Computed values

At the r²SCAN+rVV10 level, a 2D Ga2S3 monolayer of the α-In2Se3 structure type (at +2% biaxial strain, uniform polarization reversal at fixed lattice, starting with the fourfold metal below and sixfold above, s is the path length over all atoms) (remark: not checked against measurements) shows a ΔV at s = 2.14 Å (vacuum above minus vacuum below) of 0.00 V.